Simulation summary

- Mn2HfP2, film with its surfaces parallel to the (100) planes, about 8 Å thick, orientation given in the ordered crystal's axes, with rhenium in place of the outermost manganese: HISS calculated electronic band gap 0.00 eV
- WPt5Zn4 (space group P4/mmm), (110) surface, 5.9 Å film: r2SCAN meta-GGA DOS near E_F (about ±0.2 eV) 0.400 states/eV per atom
- Ca2ZnNAs (space group P21/m), (100) surface, 19.0 Å film: r2SCAN meta-GGA mean nearest-neighbour distance 2.224 angstrom, distance between the top and bottom atomic planes of the slab 16.94 angstrom, shortest interatomic contact 1.908 angstrom
- elemental barium, film with its surfaces parallel to the (0001) planes, thickness ≈ 14 Å: LDA+U work function φ 2.50 eV